Computed values

| Compound | Space group | Theory | Result |
|---|---|---|---|
| ordered Cd0.8Hg0.2S | Imm2, No. 44 | WC | hole mass (harmonic mean over directions) 0.208 m_e |
| Ag3AsSe4 | I-42m | PET-OMat-S (machine-learned potential) | energy of formation -0.08 eV per atom |